{"compound": "Ru(acac)(CO)2* dissociation on Ru(10-11) (forming Ru(CO)2* + acac*)", "system": "acac: acetylacetonate", "method": "harmonic transition-state theory on optB88-vdW//rev-vdW-DF2", "remark": "the same calculation in rev-vdW-DF2 missed its lab check on barriers", "log10 of the forward rate constant in s⁻¹ (200 °C)": -0.5, "log10 of the forward rate constant in s⁻¹ (300 °C)": 1.7, "log10 of the forward rate constant in s⁻¹ (400 °C)": 3.3, "log10 of the backward rate constant in s⁻¹ (300 °C, per site at unit coverages)": 0.4}
{"compound": "the reaction Mo(PF3)4* → Mo(PF3)3* + PF3* on Mo(110)", "method": "harmonic transition-state theory on rev-vdW-DF2", "remark": "this method missed its lab check on barriers; an earlier saddle may be higher", "log10 of the forward rate constant in s⁻¹ (200 °C)": 8.7, "log10 of the forward rate constant in s⁻¹ (300 °C)": 9.3, "log10 of the forward rate constant in s⁻¹ (400 °C)": 9.8, "log10 of the backward rate constant in s⁻¹ (300 °C, per site at unit coverages)": 2.3}